rev-vdW-DF2 run on reaction Mo((CH3)3CN)2* → Mo(CH3C(CH2)(CH3)N)((CH3)3CN)* + H* on Si-terminated Mo5Si3(110) (remark: this method missed its lab check) finished: activation barrier from the adsorbed reactant = 1.50 eV
ωB97M-V//ωB97X-D3(BJ) run on the gas-phase dissociation VPhCl3⁺ → VPhCl2⁺ (rearranged) + Cl (remark: not checked against measurements) finished: dissociation energy at 0 K = 2.78 eV
DFT-r2SCAN run on amorphous In-Ga-Zn oxide (In:Ga:Zn = 1:4:1), O atom (bonded to 1 In, 1 Ga and 1 Zn at 1.81 to 2.12 Å), defect-free, quenched sample 7 (remark: such values missed their lab check; a learned potential made the glass) finished: quadrupole coupling C_Q of ¹⁷O = 4.71 MHz, field-gradient asymmetry η = 0.25
ωB97M-V/C-PCM//B3LYP-D4 run on the aqueous oxidation of the Si-H bond of Si(SiH3)(OH)2-H (a cluster model of silicon) by peracetic acid, 3 further explicit waters, etchant at 1 mol/L, multistep oxidation (remark: this method missed its lab check) finished: Gibbs energy of the intermediate relative to the separated reactants (adduct, 25 °C) = 60.9 kJ/mol, Gibbs energy of the second transition state relative to the separated reactants (H-O forms, Si-H breaks and O-O breaks, 25 °C) = 108.4 kJ/mol
r2SCAN+rVV10 on rev-vdW-DF2 geometries run on uncoated rutile-phase GeO₂(110), ordered monolayer of the sulfonic acid C12H26O3S (R-SO3H → RSO3* + H*, R = dodecyl, H* on a surface anion), 4.2 molecules per nm², 3 per cell (remark: this kind of calculation missed its lab check; sensitive to the slab's thickness; such changes were mostly too negative; not every molecule is bonded to the surface) finished: change in work function on coating (the step in the vacuum level, with no band bending) = -1.20 eV
TASK run on N substituting for O near the a-Al₂O₃/a-InGaZnO₄ interface, 6.6 Å into the amorphous InGaZnO4 from interface 2, at a site bonded to 2 Ga + 1 In + 1 Zn (remark: one site in one model; includes a wider rearrangement of the stack; not converged with the cell's size; an unsure charge correction; the same calculation in HSE06 missed its lab check) finished: effective correlation energy U (charge +4) = 0.17 eV
PBEsol on r2SCAN geometries run on cobalt disilicide [Fm3̄m, cubic], lanthanum diffusing by the vacancy mechanism, on Si's site, paired with a vacancy of Si (remark: not checked against measurements; a structure wasn't relaxed in its final electronic state; the host rearranges differently round the pair and the lone vacancy) finished: solute-vacancy binding energy (positive if they attract) = 4.15 eV
rev-vdW-DF2 run on silicon (100)-(2×1) surface with one OH group and one hydrogen atom per dimer and the groups lined up on one side of the row, band of the Si-O stretch of O bonded to Mo and Si (mixed with the symmetric Mo-O stretch of O bonded to Mo and Si; the higher in wavenumber of 2 such; one mode per cell) at the reacting site after the step O-H* + O-MoO2Cl* → (O)2MoO2* + HCl (earlier: MoO2Cl2 binds at O-H and loses Cl as HCl), 1.2 nm² cell (remark: the product may have lower forms) finished: mean length of the stretching bonds = 1.704 Å
r2SCAN+rVV10 run on Ge(111) with one H on each top Ge atom, etch step I(g) → I (on its neighbour Ge), with the surface's Ge-Ge (the named bond) parted, which frees GeI3 (the first reaction of I• near the Ge-Ge back bond of (*Ge)GeI3), 1.25 nm² cell (remark: not checked against measurements; without the halogen atom's spin-orbit coupling) finished: adsorption energy before reaction (negative if bound) = -0.57 eV, reaction energy (from the separated reactants to the product) = -1.15 eV
HSE06 on r2SCAN+rVV10 geometries run on wurtzite AlN with Zn on 8.33% of the cation sites and Ti on 8.33% of the cation sites, (0001) film at -3% biaxial strain, one quasi-random Al40Zn4Ti4N48 cell, uniform polarization reversal through the layered hexagonal structure finished: calculated band gap (at the transition state) = 2.5 eV
DD-RSH-CAM run on stibnite antimony(III) sulfide [Pnma, orthorhombic], Alᵢ (remark: this charge state isn't settled) finished: distance from the Al atom to its nearest neighbour, S (charge +3) = 2.22 Å, distance from the Al atom to its nearest neighbour, S (charge +1) = 2.23 Å
rev-vdW-DF2//r2SCAN+rVV10 run on bare Al(111) surface, reaction SiH3* → SiH2* + H* (further dissociation; following SiH4 → SiH3* + H*; the grafted Si is bonded to one Al of the surface), 1.10 nm² cell (remark: not checked against measurements) finished: activation barrier = 0.36 eV